Crystal & Case & Theory & Remark & Energy of desorption [eV] \\
\hline
β2(2×4) reconstruction of otherwise bare InAs(001) & reaction C2H5* → C2H5(g) (desorption of a radical) at a surface In atom at the trench's edge, next to an unterminated As atom, 2.96 nm² supercell & rev-vdW-DF2//r²SCAN+rVV10 & not checked against measurements & 1.12 \\